Ta(HBr)NBr3 adsorbed on N-terminated ε-TaN(10-11) / r2SCAN+rVV10//rev-vdW-DF2 (remark: the same calculation in rev-vdW-DF2 missed its lab check; some starts fell apart, so it may be short-lived) / formation energy taking Ta(s), HBr(g), NH₃(g) and H₂(g) as the reference states: -7.93 eV
the reaction IrF* → Ir* + F* on Ir(111) precovered with 7.8 O per nm², 1.03 nm² cell / RPBE//rev-vdW-DF2 (remark: this method puts whole depositions too far uphill) / reaction energy at infinite separation of the adsorbed species: 0.16 eV
WSi2 [I4/mmm], C11b structure, in uniaxial strain normal to (100), lateral lattice held / RPBE (remark: not checked against measurements; in r2SCAN an instability sets in before the peak) / theoretical strength σ_th without Poisson contraction (uniaxial strain, first Cauchy stress peak): 40.0 GPa / engineering tensile strain at peak stress: 21 %
indium monoantimonide (InSb), Cl_Sb defect, under the most favourable growth conditions for the dopant, Δμ_Cl = -2.02 eV and Δμ_Sb = -0.41 eV relative to the elemental phases / r2SCAN+rVV10 with HSE06 band edges + a hydrogenic model with r2SCAN's band mass (remark: an unsure finite-size correction; not checked against measurements) / charge-state +1 formation energy (E_F at the VB maximum): 1.06 eV / charge-state 0 formation energy (E_F at the VB maximum): 1.42 eV
H interstitial within a freestanding 2H-MoS₂ monolayer / rev-vdW-DF2 / stable defect charge q (E_F = midgap): 1 e
amorphous form of Ga₂O₃, O atom (bonded to 3 Ga; 2.42 Å from the defect) (the higher in coupling of 2 such) at an O vacancy holding one H (charge -1; as H on metal; the missing O was bonded to 3 Ga; nearest metals Ga at 1.3 Å, Ga at 1.8 Å, Ga at 2.5 Å, Ga at 3.0 Å and Ga at 3.1 Å) / HSE06 on r2SCAN geometries (remark: such values missed their lab check; a learned potential made the glass; metals trap two of the electrons, and in HSE06 such forms are almost never as stable as charge +1) / C_Q (e²qQ/h) of ¹⁷O: 5.86 MHz
an adlayer of Cp on Ni/Si-terminated NiSi(111), 1.54 nm² cell / rev-vdW-DF2 (remark: not checked against measurements) / adsorbate formation energy averaged over the layer, 0.6 nm⁻², with chemical potentials set by CH₄(g) and H₂(g): 4.24 eV / adsorbate formation energy averaged over the layer, 1.3 nm⁻², with chemical potentials set by CH₄(g) and H₂(g): 4.28 eV / adsorbate formation energy averaged over the layer, 1.9 nm⁻², with chemical potentials set by CH₄(g) and H₂(g): 4.32 eV / adsorbate formation energy averaged over the layer, 2.6 nm⁻², with chemical potentials set by CH₄(g) and H₂(g): 4.35 eV
the gas-phase dissociation ZrF4(SMe2) → ZrF4 + Me2S / PBE0-D3(BJ)//ωB97X-D3(BJ) (remark: not checked against measurements) / BDE at 0 K: 0.71 eV
a-InGaZnO₄ at a low density of 5.24 g/cm³, O atom (bonded to 1 In, 1 Ga and 1 Zn; 3.97 Å from the defect) at an O vacancy holding one H (charge -1; as H on metal; the missing O was bonded to 2 Ga and 1 Zn; nearest metals Ga at 2.0 Å, Ga at 2.2 Å, In at 2.6 Å, Zn at 2.6 Å and Ga at 3.3 Å) / r2SCAN (remark: such values missed their lab check; a learned potential made the glass; it may ionize in a larger cell; metals trap two of the electrons, and in HSE06 such forms are almost never as stable as charge +1) / C_Q (e²qQ/h) of ¹⁷O: 4.86 MHz / η_Q: 0.54
an isolated pair of neutral O and Ca atoms, lowest electronic state found, positive if the Ca end is positive / scalar-relativistic r2SCAN / electric dipole moment at an internuclear distance of 1.4 Å: 4.66 D / electric dipole moment at an internuclear distance of 1.5 Å: 5.92 D
cubic yttrium sesquioxide, V_Y defect, charge +1, spin 1, on the Y site with 6 O at a mean 2.28 Å, about C1 symmetry, nucleus: Y with 6 O at 2.23 to 2.32 Å, 2.28 Å from the atom with the most spin / HSE06 (remark: the state is in doubt; the isotropic part lacks core polarization) / A_iso(⁸⁹Y): 2.59 MHz / axial component b of the ⁸⁹Y hyperfine tensor (where A∥ = a + 2b): -0.44 MHz
reaction Ru(EtCp)(dmpd)* → Ru(dmpd)* + (EtCp)* on Ru(0001) precovered with 5.0 O per nm², 1.59 nm² cell, dmpd: 2,4-dimethylpentadienyl / harmonic transition-state theory on RPBE//rev-vdW-DF2 (remark: the saddle is mainly another motion than the bond's breaking; may be too fast, as any rise to the separated fragments isn't counted; the reactant is unbound in this method, so this means little) / log10 of the forward rate coefficient in s⁻¹ at 200 °C: -8.4 / log10 of the forward rate coefficient in s⁻¹ at 300 °C: -4.6 / log10 of the forward rate coefficient in s⁻¹ at 400 °C: -2.0
clean TiN(100), reaction [C6H6N]* + Mo(NMe2)4 → NMe2* + [C6H6N]Mo(NMe2)3 (Mo(NMe2)4 = tetrakis(dimethylamido)molybdenum) at a full inhibitor layer of aniline (bound by aniline → C6H6N* + ½ H2; 4.5 per nm²), cell footprint 1.78 nm², gas pressure set to 10 Pa / transition-state theory on optB88-vdW//r2SCAN+rVV10 (remark: not checked against measurements; from a constrained structure, not a true saddle; its electronic state is in doubt; with estimated vibrations) / Arrhenius activation energy for reaction from the adsorbed state (250 °C): 4.48 eV / log10 of the first-order rate constant for reaction of the adsorbed species, in s⁻¹, at 250 °C: -35.1
reactant complex of the gas-phase ligand exchange RhCl(CO)2 + Al(N(CH3)2)3 → Rh(N(CH3)2)(CO)2 + Al(N(CH3)2)2Cl, S = 0 / r2SCAN-D4//ωB97X-D3(BJ) (remark: not checked against measurements) / relative enthalpy ΔH at 298 K (isolated reactants taken as zero): -168.0 kJ/mol
[Zn(CHO₂)(H₂O)₅]+ in aqueous media, octahedral, singlet, ligand bound by 1 carboxyl O; ligand, in any protonation state: formate / ωB97M-V/SMD//B3LYP-D4 with no outer waters / Wiberg bond order of the Zn–O(carboxyl) bond: 0.15 / lowest Zn–OH2 Wiberg bond index: 0.10 / maximum Zn–OH₂ Wiberg bond index: 0.12
the reaction CCCC* → 2 C2* on Si-terminated MnP-type RhSi(011) (axes b < a < c) / harmonic transition-state theory on optB88-vdW//rev-vdW-DF2 (remark: the same calculation in rev-vdW-DF2 missed its lab check on barriers) / log10 of the forward rate coefficient in s⁻¹ at 200 °C: -11.0 / log10 of the forward rate coefficient in s⁻¹ at 300 °C: -6.9 / log10 of the forward rate coefficient in s⁻¹ at 400 °C: -4.0 / log10(k_rev/s⁻¹) at 300 °C, per site at unit coverages: 1.5
organosilicate glass (SiCOH) with one methyl group to three Si (modelled as Si30C10O55H30), one Cl2 molecule, at one cell's bottleneck, centred 1.67 Å from the nearest atom of the undisturbed glass, closest contact Cl to H 2.56 Å / r2SCAN+rVV10 (remark: not checked against measurements; the glass is a bond-switching model; the top is approximate, as no saddle converged) / permeation barrier (highest point on the lowest-barrier path through the glass, relative to the free gas): -0.10 eV / activation energy for diffusion, from the most stable site to the top of the easiest path through the glass: 0.41 eV / zero-point energy correction to the permeation barrier: 0.02 eV
wurtzite-type ZnO with sodium substituted on 25% and gallium on 25% of the cation sites, σ = 0, Zn₂₄Na₁₂Ga₁₂O₄₈ SQS (one configuration), homogeneous P reversal, wurtzite → h-BN-like → inverted wurtzite / HSE06 on r2SCAN+rVV10 geometries (remark: not checked against measurements) / ferroelectric switching barrier: 79.6 meV per formula unit
InP(001) 2×2 surface under H coverage, reaction Zn(CH3)2(g) + H* → ZnCH3* + CH4(g) (exchange with a surface group; the molecule's C atom bonds to the surface group's H atom, and the rest of the molecule stays on the surface) at a surface P atom, one H atom per surface dimer, 1.39 nm² supercell / transition-state theory on RPBE//r2SCAN+rVV10 (remark: not checked against measurements) / log10 of the reaction rate per free site in s⁻¹ from the gas at 1 Torr and 400 °C: -7.3 / log10 of the reaction rate per free site in s⁻¹ from the gas at 1 Torr and 550 °C: -5.5 / log10 of the reaction rate per free site in s⁻¹ from the gas at 1 Torr and 700 °C: -4.3
wurtzite-type Al₀.₈₃Sc₀.₁₇N with gadolinium substituted on 8.33% of the cation sites, 0 GPa, Al₃₆Sc₈Gd₄N₄₈ quasirandom supercell, single configuration, one polar domain / HSE06 (remark: not checked against measurements) / piezoelectric tensor element e33: 2.10 C/m² / piezoelectric tensor element e31: -0.70 C/m² / piezoelectric tensor element e15: -0.31 C/m² / e31,f: -1.74 C/m²
bare molybdenum(110), reaction Mo(MeCp)(CO)2(NO) → Mo(MeCp)(CO)2* + NO* (Mo(MeCp)(CO)2(NO) = dicarbonyl(methylcyclopentadienyl)(nitrosyl)molybdenum), 1.12 nm² periodic slab model / RPBE//r2SCAN+rVV10 (remark: r2SCAN+rVV10 missed its lab check on barriers; the adsorbed molecule has a nearly broken bond) / E_TS − E_IS, with the adsorbed state as initial state (IS): 1.47 eV
low-cristobalite SiO₂(101) carrying 4.9 single silanol (≡Si–OH) sites per nm², etch step (*O)3Ti(OH) + HF(g) → (*O)3TiF + H2O(g) (HF replacing OH; Ti in place of the reacting Si atom), lateral cell size: 1.63 nm² / HSE06-D3(BJ)//r2SCAN+rVV10 with a ωB97M-V cluster correction (remark: r2SCAN+rVV10 missed its lab check on barriers; a higher saddle may lie on the way; the saddle covers only a later part of the step) / activation barrier with respect to the path's initial configuration: 0.11 eV / ΔE‡ measured from the separated reactants: -0.91 eV / effective barrier (largest energy rise from an earlier to a later state along the pathway, including desorption): 0.68 eV
layered h-AlN (constrained flat) with 8.33% La on the cation sublattice and the dopants successively filling adjacent c-planes, no external stress, supercell composition Al₄₄La₄N₄₈ / r2SCAN (remark: the same calculation in HSE06 missed its lab check) / calculated band gap (counting any defect levels): 2.4 eV
hydrogen interstitial defect in amorphous In-Ga-Zn oxide of metal composition In:Ga:Zn = 1:1:4, avg. over sites / HSE06 (remark: a learned potential made the glass; not checked against measurements; the RPA puts such levels lower in energy) / charge transition level ε(+1/-1) below the CBM with the -1 state restricted to the hydride: -0.81 eV
hafnium zirconate (HfZrO₄) [Cmmm, #65], Ta_Hf defect / DD-RSH-CAM / shortest Ta–O separation, defect charge -3: 2.00 Å / distance of the Ta atom from the lattice site, charge -3: 0.37 Å
GaN(0001), with OH on three in four of the top Ga atoms and H2O on the rest, etch step *Ga + *OH + HF(g) + H2O(g) → *Ga-F + H2O(g) + H2O(g) (HF turning OH into H2O, with H2O as the proton's relay), 1.05 nm² cell / HSE06-D3(BJ)//r2SCAN+rVV10 (remark: not checked against measurements; the polar slab has an unscreened field; the surface is metastable, as it has a lower form) / overall reaction energy, separated reactants to separated products: -0.22 eV / reaction energy ΔE = E(separated products) − E(separated reactants), best site found: -0.32 eV / ΔE from separated reactants to adsorbed products, prior to desorption: -0.81 eV / E_des of both gaseous products: 0.59 eV
gas-phase reaction Hf(CH3)2Cp2 + Si(OH)(OSiH3)3 → Hf(OSi(OSiH3)3)(CH3)2Cp + CpH, second reactant: a molecular model of a lone silanol; surface modeled: silica / transition-state theory with Eckart tunneling on PW6B95-D3(BJ)//ωB97X-D3(BJ) (remark: not checked against measurements; part of the path wasn't followed, so the barrier may be higher) / log10 of the high-pressure-limit rate constant (cm³ molecule⁻¹ s⁻¹) at 100 °C: -25.5 / log10 of the high-pressure-limit rate constant (cm³ molecule⁻¹ s⁻¹) at 200 °C: -23.9 / log10 of the high-pressure-limit rate constant (cm³ molecule⁻¹ s⁻¹) at 300 °C: -22.8 / log10 of the high-pressure-limit rate constant (cm³ molecule⁻¹ s⁻¹) at 400 °C: -22.0
phosphosilicate glass (PSG) with P:Si = 1:8 (Si₃₂P₄O₇₄ model), reaction P-O + NH3 → P-NH2 + H-O of one molecule with one P-O bond, P–O scission at a site chosen as representative, 1.56 Å bond, target P bound to 4 O, leaving-group O shared by 1 P and 1 Si with a bridging angle of 143° / r2SCAN on r2SCAN+rVV10 geometries (remark: barely checked against measurements; the glass is a bond-switching model; probably about 0.2 eV too low, to judge by coupled cluster on molecules; the highest of 2 saddles; the H passes by way of another atom; a higher saddle may lie on the way) / reaction barrier measured from the free molecule and the empty glass: 1.73 eV
amorphous In-Ga oxide (In:Ga = 2:1), O atom (neighbours Ga at 1.84 Å (which has 4 O), In at 2.13 Å (5 O), In at 2.28 Å (5 O), In at 2.29 Å (6 O); 2.7 Å from the defect) at an O vacancy holding one H (charge +1; as H on metal; the missing O was bonded to 2 In and 1 Ga; nearest metals In at 2.0 Å, In at 2.1 Å, Ga at 2.8 Å, In at 3.1 Å and Ga at 3.2 Å) / HSE06 ΔSCF on r2SCAN geometries (remark: not checked against measurements; a learned potential made the glass; includes a lasting rearrangement of the glass; without the cell's charged background, about 0.2 eV higher per unit of positive charge) / ΔE_B(O 1s) with respect to the pristine-film O average: 0.50 eV
a-InGaO (In:Ga = 3:1), O atom (bonded to 3 In; 3.44 Å from the defect) at interstitial H (charge +1; as a hydroxyl; nearest metals In at 2.6 Å, In at 2.7 Å, In at 2.8 Å, In at 2.9 Å and In at 3.0 Å) / r2SCAN (remark: not checked against measurements; a learned potential made the glass; includes a lasting rearrangement of the glass; without the cell's charged background, about 0.2 eV higher per unit of positive charge; with the core hole its sign may differ) / initial-state ΔBE(O 1s) vs. the O mean in the defect-free film: -0.26 eV / defect-induced initial-state shift in the O 1s binding energy of the same atom: 0.06 eV
the reaction (MeCp)* → cyclo[C(CH2)CHCHCHCH]* + H* on Si-terminated PtSi(011) (axes b < a < c) / harmonic transition-state theory on rev-vdW-DF2 (remark: this method missed its lab check on barriers; the barrier may be too low, as DFT didn't follow the whole path) / log10 of the forward rate coefficient in s⁻¹ at 200 °C: 4.9 / log10 of the forward rate coefficient in s⁻¹ at 300 °C: 6.5 / log10 of the forward rate coefficient in s⁻¹ at 400 °C: 7.5 / log10(k_rev/s⁻¹) at 300 °C, per site at unit coverages: 0.0
non-polar orthorhombic (Pbcn) HfO2 with Y on 3.12% of the cation sites and Nb on 3.12% of the cation sites, stress-free, one quasi-random Hf30YNbO64 cell / PBEsol (remark: not checked against measurements) / total energy relative to the ferroelectric orthorhombic phase (Pca21): 60.6 meV per formula unit